* wurtzite gallium nitride, Ga-site Fe complexed with Ga-site Li, charge +1, spin 3, about Cs symmetry, nucleus: Ga with 4 N at 1.93 to 1.96 Å, 3.2 Å from the atom with the most spin, mean of 2 alike, the lower in isotropic coupling's size of 2 such: DD-PBE0 on HSE06 geometries (remark: may be spin-contaminated) nuclear quadrupole coupling constant (NQCC) of gallium-69 13.9 MHz, N↑ − N↓ in the atom's Voronoi cell 0.007 electrons
* β-gallium oxide (#12), Ga-site In complexed with Ga-site Li, charge -1, spin 1/2, on the Ga site with 4 O at a mean 1.84 Å and the Ga site with 6 O at a mean 2.00 Å, about C1 symmetry, nucleus: Ga with 4 O at 1.78 to 1.88 Å, 3.23 Å from the atom with the most spin: r²SCAN on HSE06 geometries (remark: the sign means little, as η is near 1) nuclear quadrupole coupling constant (NQCC) of gallium-69 22.3 MHz